Calculated properties

Formula & Space group & Case & Method & Remark & Result \\
\hline
Si$_{2}$BAs & I$\bar{4}$2d & phosphorus in an interstitial position (P$_{i}$) & a hydrogen-like model (on r²SCAN's band mass) & a hydrogen-like estimate & defect acceptor level above the valence band edge 0.04 eV; deepest defect level measured from the nearest band edge 0.04 eV \\
Ca$_{3}$Ba$_{4}$ & I4/mmm & - & DFT (r2SCAN) & - & net magnetization 0.00 Bohr magnetons per atom \\
In$_{20}$Au$_{3}$FeSe$_{32}$ & C2 & - & r²SCAN+rVV10 & - & rigidity modulus 15 GPa; modulus of elasticity 39 GPa \\
B2 AlRh & Pm$\bar{3}$m & - & DFT (r2SCAN) & - & rigidity modulus 117 GPa; modulus of elasticity 297 GPa \\
Li2CoTi4O4(AsO4)4 & P1 & - & r²SCAN+U & - & crystallographic density D$_{x}$ 3.96 g cm⁻³; E$_{compound}$ − E$_{competing}$ phases 8 meV atom⁻¹ \\
Sc2OsPt & Fm-3m & (331) surface & DFT (r2SCAN) & - & WF 3.91 eV \\
Sc$_{2}$SeS$_{2}$ & Immm & - & hybrid DFT (HSE06) & - & E$_{form}$ -2.06 eV atom⁻¹ \\
Ir$_{2}$SrSi$_{2}$(001) slab & I4/mmm & - & DFT (r2SCAN) & - & WF 1.57 eV \\